Q: What does r²SCAN give for tungsten triselenide (WSe<sub>3</sub>) (space group No. 57)?
A: The density is 4.183 g/cm³, the mean distance to the nearest neighbour is 2.282 Å, the lattice constant a is 6.740 Å, the lattice constant b is 12.65 Å and the mean distance from the Se site to its first shell of neighbours is 2.313 Å.